DFT results

| compound | symmetry | case | functional | calculated minimum vertical band gap [eV] |
|---|---|---|---|---|
| AuCa2O2Br | R-3m, no. 166 | - | HSEsol | 4.039 |
| SnGe5Se5Te | P3m1, no. 156 | at 1 GPa | HSE | 0.622 |
| AlBN2 | Pc, no. 7 | +0.5% uniaxial strain along [001] | evGW@r2SCAN | 5.161 |
| RbCs3N6I2 | P4, no. 75 | - | SCAN+rVV10 | 4.623 |